## Dy-doped wurtzite AlN with Dy on 4.17% of cation sites, fully relaxed, single Al46Dy2N48 SQS
r²SCAN results
longitudinal sound speed along c at open circuit: 10.29 km/s

## Sb-doped wurtzite GaN with Sb on 16.7% of cation sites, fully relaxed, single Ga40Sb8N48 SQS
DFT-LDA results
remark: not checked against measurements; the gap is narrow, which makes responses unsure
longitudinal sound speed along c at open circuit: 6.89 km/s

## wurtzite Al0.67Sc0.33N with substitutional Be on 12.5% of cations, charge-compensated by N vacancies on 4.17% of the N sublattice, fully relaxed, single Al26Sc16Be6N46 SQS
r²SCAN results
longitudinal sound speed along c at open circuit: 8.48 km/s

## wurtzite GaN with Y on 16.7% of the cation sites, stress-free, one quasi-random Ga40Y8N48 cell
HSE results
remark: not checked against measurements
longitudinal sound speed along c at open circuit: 7.16 km/s

## Zn-Hf co-doped wurtzite AlN with 8.33% Zn and 8.33% Hf on the cation sites, (0001) film, equibiaxial strain +3%, one SQS realization, cell contents Al40Zn4Hf4N48
DFT-LDA results
remark: not checked against measurements
longitudinal sound speed along c at open circuit: 8.20 km/s

## Li-Sc co-doped wurtzite ZnO with 4.17% Li and 4.17% Sc on the cation sites, fully relaxed, single Zn44Li2Sc2O48 SQS
HSE results
remark: not checked against measurements
longitudinal sound speed along c at open circuit: 6.32 km/s

## Ca-Ge co-doped wurtzite AlN with 25% Ca and 25% Ge on the cation sites, fully relaxed, single Al24Ca12Ge12N48 SQS
DFT-LDA results
longitudinal sound speed along c at open circuit: 8.24 km/s

## wurtzite AlN with a Sc cation site fraction of 41.7% and every dopant column along c fully occupied, no external stress, supercell composition Al28Sc20N48
DFT-LDA results
longitudinal sound speed along c at open circuit: 8.21 km/s

## Mg-Ti co-doped wurtzite AlN with 16.7% Mg and 16.7% Ti on the cation sites, (0001) film, equibiaxial strain -2%, one SQS realization, cell contents Al32Mg8Ti8N48
DFT-LDA results
remark: not checked against measurements
longitudinal sound speed along c at open circuit: 9.72 km/s

## wurtzite AlN with Be on 2.08% of the cation sites and O on 2.08% of the anion sites, stress-free, one quasi-random Al47BeN47O cell
r²SCAN results
longitudinal sound speed along c at open circuit: 11.20 km/s

## Zn-Ti co-doped wurtzite GaN with 16.7% Zn and 16.7% Ti on the cation sites, fully relaxed, single Ga32Zn8Ti8N48 SQS
GGA-PBEsol results
remark: not checked against measurements
longitudinal sound speed along c at open circuit: 7.40 km/s

## Be-doped wurtzite Zn0.67Mg0.33O with Be on 8.33% of cation sites, fully relaxed, single Zn28Mg16Be4O48 SQS
GGA-PBEsol results
remark: not checked against measurements
longitudinal sound speed along c at open circuit: 6.90 km/s

## Ca-Hf co-doped wurtzite GaN with 25% Ca and 25% Hf on the cation sites, fully relaxed, single Ga24Ca12Hf12N48 SQS
r2SCAN+rVV10 results
remark: not checked against measurements
longitudinal sound speed along c at open circuit: 5.50 km/s

## wurtzite-type AlN doped with titanium on 8.33% of the cation sites and carbon on 8.33% of the anion sites, fully relaxed, single Al44Ti4C4N44 SQS
GGA-PBEsol results
longitudinal sound speed along c at open circuit: 10.07 km/s

## wurtzite Al0.75Sc0.25N with Ge on 6.25% of the cation sites and compensating vacancies on 2.08% of the cation sites, stress-free, one quasi-random Al32Sc12Ge3N48 cell
DFT-LDA results
longitudinal sound speed along c at open circuit: 8.74 km/s

## wz-AlN with O impurities on 6.25% of anion lattice sites, compensated by vacancies on 2.08% of cation lattice sites, no external stress, supercell composition Al47N45O3
GGA-PBEsol results
longitudinal sound speed along c at open circuit: 10.60 km/s